tetragonal YCo2Ge2(100) (P4/nmm), 6.0 Å film by DFT-r2SCAN => electron work function 4.05 eV
Pd2Au2Cu (C2/m), (110) surface, 7.1 Å film by optB88-vdW => electron work function 5.16 eV
tetragonal Ba2AgO4(001) (I4/mmm), 6.4 Å film by HSE12s => electron work function 3.81 eV
PdZn3 (I4/mmm), (100) surface, 9.2 Å film by r2SCAN-L => electron work function 4.40 eV
rhombohedral SnC (tin carbide) (R-3m), (11-20) face, 7.1 Å film by DFT-r2SCAN => electron work function 4.05 eV
La3Ga2Ge4 (C2/m), (001) surface, 8.5 Å film by HISS => electron work function 4.02 eV
orthorhombic perovskite NaOsO3(001), 10.6 Å film by TM => electron work function 4.60 eV
orthorhombic TiV2C(010) (Cmcm), 13.0 Å film by DFT-r2SCAN => electron work function 3.90 eV
tetragonal Ta2WTiC4(100) (I-4m2), 11.0 Å film by r2SCAN+SOC => electron work function 3.68 eV
trigonal Cu2SnP2(10-11) (P-3m1), 8.8 Å film by SOGGA => electron work function 4.43 eV
tetragonal Zr2TaRh(110) (P4/mmm), 7.0 Å film by DFT (LDA) => electron work function 3.67 eV
LaYBC2 (I4mm), (100) surface, 11.2 Å film by DFT-HSE06 (remark: doubtful: the cells may differ in a second way, such as a distortion that only some of them made, so their differences needn't come from the stated change) => electron work function 3.68 eV
orthorhombic Pd5Sn(100) (Cmmm), 8.0 Å film by HISS => electron work function 4.87 eV
hexagonal BaCu2Si(11-20) (P6_3/mmc), 10.3 Å film by SG4 => electron work function 2.77 eV
YScSb2, (001) slab, about 8 Å thick ({110} on the underlying cubic axes), with P for the outermost Sb by PBEsol+SOC => electron work function 3.50 eV
trigonal Pd2Cu7(11-20) (P-31m), 4.5 Å film by DFT-HSE06 (remark: doubtful) => electron work function 4.53 eV
tetragonal CaPdPtGe2(100) (I-4m2), 4.3 Å film by DFT-r2SCAN => electron work function 3.98 eV
tetragonal Nb5In(110) (P4/mmm), 4.8 Å film by HSEsol+SOC => electron work function 4.60 eV
tetragonal NbIr5Ga4(110) (P4/mmm), 8.3 Å film by DFT-r2SCAN => electron work function 4.91 eV
trigonal Au2Zn3(0001) (P-3m1), 10.6 Å film by r2SCAN+D3(BJ) (remark: doubtful) => electron work function 4.39 eV
monoclinic Pd4AgO8(110) (C2/m), 15.6 Å film by HSE12s => electron work function 7.37 eV
tetragonal Sc3Cu2(101) (P4/mmm), 12.6 Å film by BEEF-vdW => electron work function 3.76 eV
LaGa4Al (Cmcm), (110) surface, 12.9 Å film by DFT (LDA) => electron work function 3.51 eV
orthorhombic TiCoAs(010) (Pnma), 5.5 Å film by DFT-r2SCAN => electron work function 4.34 eV